DFT results

HSE06 (relaxed in HSE06) + transition-state theory with r²SCAN prefactors run on H interstitial in low-density amorphous InGaZnO4 (4.75 g/cm³), N = 168 atoms, sample 1 (remark: a learned potential made the glass; the activation energy is too high, to judge by measurements) finished: Arrhenius activation energy of the defect diffusivity (q = +1, 100–400 °C) = 1.04 eV, log10 of the Arrhenius prefactor of the diffusivity in cm²/s for charge +1 between 100 and 400 °C = -2.0